DFT results

adatom of H on free-standing monolayer MoS2 (2H) under 2% biaxial tension / rev-vdW-DF2 / stable defect charge q (EF = midgap) 1 e